Calculated properties

r2SCAN+rVV10 predicts that HfCl4 adsorbed on a full inhibitor layer of (dimethylamino)trimethylsilane (bound by SiMe3(NMe2) + H* → SiC3H9* + C2H7N; 2.0 per nm²), less one molecule per cell, on beta-Si3N4 (0001) with 6.0 OH and 6.0 NH groups per nm² (simulation cell cross-section 1.50 nm²) (remark: not checked against measurements; includes a rearrangement of the surface; the slab has a lower form) has an energy change on adsorption of the intact molecule (negative if bound) of -1.82 eV.
optB88-vdW//r2SCAN+rVV10 predicts that octylphosphonic acid adsorbed on TiN(100) (clean surface) (simulation cell cross-section 1.78 nm²) (remark: not checked against measurements; crowded by its periodic images; the adsorbed molecule has all but reacted) has an energy change on adsorption of the intact molecule (negative if bound) of -2.08 eV.
r2SCAN+rVV10 predicts that MoOF4 adsorbed on a full inhibitor layer of butanethiol (bound by BuSH → C4H9* + S* + ½ H2; 2.7 per nm²) on bare W(110) surface (simulation cell cross-section 1.48 nm²) (remark: not checked against measurements; the inhibitors move aside, over an unknown barrier) has an energy change on adsorption of the intact molecule (negative if bound) of -2.87 eV.
r2SCAN+rVV10 gives dicarbonyl(cyclopentadienyl)(ethyl)ruthenium adsorbed on a full inhibitor layer of bis(dimethylamino)dimethylsilane (bound by SiMe2(NMe2)2 → SiC6H17N2* + ½ H2; 1.9 per nm²), less one molecule per cell, on bare Ru(0001) surface (simulation cell cross-section 1.57 nm²) (remark: not checked against measurements) an energy change on adsorption of the intact molecule (negative if bound) of -2.52 eV.
r2SCAN+rVV10 gives pentakis(dimethylamido)tantalum adsorbed on a-Al2O3 slab with 7.2 surface OH per nm² (simulation cell cross-section 1.11 nm²) (remark: not checked against measurements; crowded by its periodic images; includes a rearrangement of the surface; one patch of a glass that a learned potential made; the slab has a lower form) an energy change on adsorption of the intact molecule (negative if bound) of -1.66 eV.
HSE06-D3(BJ)//r2SCAN+rVV10 predicts that bis(ethylcyclopentadienyl)ruthenium adsorbed on hydroxylated monoclinic ZrO2(-111) with 4.5 bridging OH nm⁻² (simulation cell cross-section 1.33 nm²) (remark: not checked against measurements) has an energy change on adsorption of the intact molecule (negative if bound) of -1.31 eV.
RPBE//r2SCAN+rVV10 predicts that H2O adsorbed on a full inhibitor layer of acetylacetone (enol) (bound by Hacac → C5H7O2* + ½ H2; 2.7 per nm²) on bare Cu(111) surface (simulation cell cross-section 1.48 nm²) (remark: r2SCAN+rVV10 missed its lab check on layers' densities and losses; includes a rearrangement of the surface) has an energy change on adsorption of the intact molecule (negative if bound) of -0.19 eV.
HSE06-D3(BJ)//r2SCAN+rVV10 predicts that (cyclopentadienyl)tris(dimethylamido)hafnium adsorbed on a full inhibitor layer of acetylacetone (enol) (bound by Hacac + OH* → C5H7O2* + H2O; 3.3 per nm²) on a-HfO2 slab with 6.7 surface OH per nm² (simulation cell cross-section 1.19 nm²) (remark: not checked against measurements; one patch of a glass that a learned potential made) has an energy change on adsorption of the intact molecule (negative if bound) of -0.78 eV.